Simulation summary

## Ta(HBr)NBr3* decomposition to TaNBr3* and HBr* over the N-terminated (10-11) facet of epsilon-TaN
r2SCAN+rVV10//rev-vdW-DF2 results
remark: the same calculation in rev-vdW-DF2 missed its lab check; the saddle has no imaginary mode on a rigid slab
transition-state energy relative to the adsorbed reactant: 0.67 eV